DFT results

[r2SCAN+rVV10] MoO₂Cl₂ on hydroxylated w-ZnO(0001) with 5.6 bridge-bonded OH per nm², coverage 0.92 per nm², intact (remark: partly dissociated, with a bond stretched by over 18%; the slab has an unscreened polarization field; a bond of the surface opens): shortest bond from adsorbate Cl to surface Zn = 2.34 Å, shortest bond from adsorbate O to surface Zn = 2.08 Å, shortest bond from adsorbate Mo to surface O = 1.78 Å, largest change in Mo-Cl bond length on adsorption = 0.443 Å, largest change in Mo-O bond length on adsorption = 0.081 Å
[PW6B95-D3(BJ)//ωB97X-D3(BJ)] vapor-phase NH₃ addition to MoO₂Cl₂ producing Mo(NH₂O)(OH)Cl₂ (remark: not checked against measurements): activation enthalpy at 298 K (from separated reactants, triplet path) = 309.3 kJ/mol
[r2SCAN-D4//ωB97X-D3(BJ)] the gas-phase dissociation MoF3Cl2 → MoF2Cl2 + F (remark: not checked against measurements): bond dissociation energy at 0 K = 3.99 eV
[BEEF-vdW on rev-vdW-DF2 geometries] adsorbate-free monoclinic WO₃(001) surface, ordered monolayer of the thiol C10H5F17S (R-SH → RS* + H*, R = 1H,1H,2H,2H-perfluorodecyl, H* on a surface anion), 1.84 molecules per nm², 1 per cell (remark: not checked against measurements; protons moved, so the layer isn't quite the equation's product): reaction energy per molecule (from the uncoated surface and the gas, negative if favourable) = -1.38 eV
[HSE06 on r2SCAN geometries] amorphous indium-gallium oxide (3:1 In:Ga), O atom (bonded to 3 In; to 4 In without the defect; 2.53 Å from the defect) at an O vacancy holding one H (charge -1; as H on metal; the missing O was bonded to 3 In and 1 Ga; nearest metals Ga at 1.6 Å, In at 2.3 Å, In at 2.6 Å, In at 3.0 Å and In at 3.6 Å) (remark: such values missed their lab check; a learned potential made the glass; it may ionize in a larger cell; metals trap two of the electrons, and in HSE06 such forms are almost never as stable as charge +1): quadrupole coupling C_Q of ¹⁷O = 4.22 MHz
[r2SCAN ΔSCF on r2SCAN+rVV10 geometries] α-cristobalite SiO₂(101) surface with 4.9 single silanol groups per nm², F atom (bonded to Ta; F-Ta 1.84 Å) of intact adsorbed TaF5, coverage 0.61 per nm² (remark: not checked against measurements): core-level F 1s binding-energy shift (relative to F bonded to Ta in gaseous TaF5, 1.84 Å from its heavy neighbour) = -1.15 eV, initial-state part of the F 1s shift (relative to F bonded to Ta in gaseous TaF5, 1.84 Å from its heavy neighbour) = -0.43 eV, final-state (screening) part of the F 1s shift (relative to F bonded to Ta in gaseous TaF5, 1.84 Å from its heavy neighbour) = -0.72 eV
[r²SCAN] InGaZnO₄ in a low-density amorphous state at 5.24 g/cm³, O atom (bonded to 1 In and 2 Ga; 2.55 Å from the defect) at an O vacancy holding one H (charge -1; as H on metal; the missing O was bonded to 1 In, 1 Ga and 1 Zn; nearest metals Zn at 1.5 Å, Ga at 1.9 Å, In at 2.2 Å, Zn at 2.7 Å and In at 3.1 Å) (remark: not checked against measurements; a learned potential made the glass; metals trap two of the electrons, and in HSE06 such forms are almost never as stable as charge +1; without the cell's charged background, about 0.2 eV higher per unit of positive charge; with the core hole its sign may differ): initial-state O 1s binding-energy shift (relative to its element's mean in the defect-free film) = -0.21 eV, initial-state O 1s binding-energy shift (relative to the same atom without the defect) = -0.37 eV
[transition-state theory on rev-vdW-DF2//r2SCAN+rVV10 (no better than guessing on published processes)] W(110) (bare) versus β-phase Si₃N₄(0001) terminated by OH at 6.0 per nm² and NH at 6.0 per nm², initial uptake of tetrakis(dimethylamido)hafnium after the inhibitor butanal (100 Pa; a layer with a one-molecule gap in each cell wherever it stays), precursor at 10 Pa (remark: this method missed its lab check on sticking probabilities; first steps on ideal surfaces, not a film's selectivity; the slab has a lower form; this approach missed its lab check on selectivity; uptake on W(110) may be too high): log10 of the uptake rate on W(110) over that on hydroxylated Si3N4 (150 °C) = -7.2, log10 of the uptake rate on W(110) over that on hydroxylated Si3N4 (250 °C) = -7.9, log10 of the uptake rate on W(110) over that on hydroxylated Si3N4 (350 °C) = -8.0
[r2SCAN ΔSCF] amorphous gallium-zinc oxide (1:1 Ga:Zn), O atom (neighbours Ga at 1.87 Å (which has 4 O), Ga at 1.90 Å (5 O), Zn at 1.96 Å (4 O)), defect-free, quenched sample 2 (remark: not checked against measurements; a learned potential made the glass): core-level O 1s binding-energy shift (relative to its element's mean in the defect-free film) = -0.47 eV
[r²SCAN] rock-salt YSb, r2SCAN structure (remark: without dispersion, so weakly bound layers or chains may lie too far apart): mean Fermi velocity = 7.05 ×10⁵ m/s
[scalar-relativistic MP2] isolated neutral Sc–Au atom pair, lowest electronic state found, head-on collision, by centre-of-mass energy (remark: not checked against measurements): distance of closest approach (at 1 eV) = 1.847 Å, distance of closest approach (at 3 eV) = 1.758 Å, distance of closest approach (at 10 eV) = 1.581 Å, distance of closest approach (at 30 eV) = 1.358 Å, distance of closest approach (at 100 eV) = 1.095 Å
[PBE0-D3(BJ) on r2SCAN+rVV10 geometries] Si₃₆N₂₂C₂₈H₅₄ model of a-SiCN:H at 39 at% H, reaction Si-CH3 + HF → Si-F + CH4 of one molecule with one Si-CH3 bond, at one 1.87 Å bond picked as typical, with the attacked Si bonded to 2 N and 2 C, and the leaving C to 3 H and 1 Si at angles of 107°, 111° and 115° to the bond (remark: the glass is a bond-switching model): calculated gap of the cell at Γ (before the molecule comes) = 5.41 eV, calculated gap of the cell at Γ (with the molecule beside it, before it reacts) = 5.41 eV, calculated gap of the cell at Γ (at the transition state) = 5.35 eV, calculated gap of the cell at Γ (in the product) = 5.43 eV
[r2SCAN+rVV10] gadolinium–titanium co-doped tetragonal ZrO₂ (P42/nmc), on 6.25% and 3.12% of cation sites respectively, with 1.56% of O sites vacant as compensation, stress-free, one quasi-random Zr29Gd2TiO63 cell (remark: this method missed its lab check): energy relative to the polar Pca21 phase = -17.3 meV per formula unit
[r2SCAN+rVV10 on rescaled rev-vdW-DF2 geometries] C in place of one N atom 4.3 Å below the TiN(100) surface (remark: the same calculation in rev-vdW-DF2 missed its lab check on pure metals): substitution energy (C taken from gaseous CH4 minus 2 H2, N returned to gaseous NH3 minus 3/2 H2) = 1.93 eV
[r2SCAN-D4//PBE0-D3(BJ)] gas-phase reaction PH2(OEt) → PH2 + OEt (remark: not checked against measurements): bond dissociation enthalpy at 298 K = 301.7 kJ/mol
[r2SCAN with a full core hole] amorphous phase of In-Ga-Zn-O with 3:1:2 cation stoichiometry, O atom (of a hydroxyl; neighbours Zn at 2.02 Å (which has 4 O), In at 2.13 Å (5 O), In at 2.38 Å (5 O); H at 0.970 Å; 0.97 Å from the defect) at interstitial H (charge +1; as a hydroxyl; nearest metals Zn at 2.5 Å, In at 2.5 Å, Zn at 2.7 Å, In at 2.8 Å and Ga at 3.5 Å) (remark: such values missed their lab check; a learned potential made the glass; includes a lasting rearrangement of the glass): shift of the onset of the O K-edge absorption (relative to the same atom without the defect) = 1.75 eV, shift of the centroid of the O K-edge absorption (relative to the same atom without the defect) = 0.74 eV
[transition-state theory on HSE06-D3(BJ)//r2SCAN+rVV10] a-HfO₂ (6.7 OH/nm²), reaction [C6H6N]* + HfCp2Cl2 → Cl* + [C6H6N]Hf(C5H5)2Cl (HfCp2Cl2 = dichlorobis(cyclopentadienyl)hafnium) at a full inhibitor layer of aniline (bound by aniline + OH* → C6H6N* + H2O; 4.2 per nm²), 1.19 nm² cell, gas at 10 Pa (remark: not checked against measurements; one patch of a glass that a learned potential made; with estimated vibrations): log10 of the net rate per site in s⁻¹, ignoring competing reactions (150 °C) = -18.5, log10 of the net rate per site in s⁻¹, ignoring competing reactions (250 °C) = -15.1, log10 of the net rate per site in s⁻¹, ignoring competing reactions (350 °C) = -12.7
[PBE0-D3(BJ)//ωB97X-D3(BJ)] gas-phase ion-pair formation e⁻ + ZnCl(OiPr) → Zn(OiPr)⁺ + Cl⁻ + e⁻ (remark: not checked against measurements): thermochemical threshold energy at 0 K = 8.94 eV
[CCSD(T)//ωB97X-D3(BJ)] CF₃⁺ formation from gas-phase CHF₃ (e⁻ + CHF₃ → CF₃⁺ + H + 2e⁻): thermochemical threshold energy at 0 K = 13.58 eV
[r2SCAN on r2SCAN+rVV10 geometries] (2×2) phase of fcc-site O on Ir(111) at 1/4 ML coverage, F atom (bonded to C; one of 5 alike) of intact adsorbed hexafluorobutadiene, coverage 0.98 per nm² (remark: at best metastable, as a reacted form is lower; a bond of the surface opens): Bader charge of F (ground state) = -0.64 e, Bader charge of F (with the core hole, counting its charge) = 0.05 e, adsorbate's gain of Bader electrons with the core hole (which overstates the charge transfer) = 0.62, range of the initial-state F 1s shifts over the like atoms (highest less lowest) = 0.70 eV
[r²SCAN] interstitial H near the GeO₂/Ge(001) interface, 3.7 Å into the amorphous GeO2 from interface 1, bonded to 1 O at charge +1, bonded to 1 O at charge -1, Fermi level at the VBM of Ge, against H2 molecules (remark: one site in one model; the H stays a proton, with its electrons on the stack's own atoms; not checked against measurements): formation energy (charge 0) = 0.68 eV, formation energy (charge -1) = 1.18 eV
[r2SCAN+rVV10] OCH₃ adsorbate on the clean (111) surface of copper, coverage 1.14 per nm², intact: shortest bond from adsorbate O to surface Cu = 2.00 Å, largest change in C-O bond length on adsorption = 0.070 Å, largest change in C-H bond length on adsorption = -0.016 Å
[binary-encounter-Bethe (BEB) theory on Hartree-Fock orbitals with an ωB97M-V threshold] gaseous Ni(CO)2, name: dicarbonylnickel (remark: not checked against measurements; its ionization threshold is unsure; Hartree-Fock's electronic state may differ from DFT's): total electron-impact ionization cross section at 8 eV = 0.0189 Å², total electron-impact ionization cross section at 10 eV = 0.162 Å², total electron-impact ionization cross section at 12 eV = 0.446 Å², total electron-impact ionization cross section at 15 eV = 0.963 Å², total electron-impact ionization cross section at 20 eV = 2.06 Å², total electron-impact ionization cross section at 30 eV = 4.52 Å²
[PBEsol] wurtzite GaN with Ca on 12.5% of the cation sites and Hf on 12.5% of the cation sites, stress-free, one quasi-random Ga36Ca6Hf6N48 cell (remark: the same calculation in r2SCAN+rVV10 missed its lab check): optical permittivity perpendicular to c = 6.25, optical permittivity along c = 6.47